First-principles data

At the PET-OMat-S (machine-learned potential) level, SrLaCuSTe2 (space group Cmcm) shows a ΔHf of -1.39 eV/atom.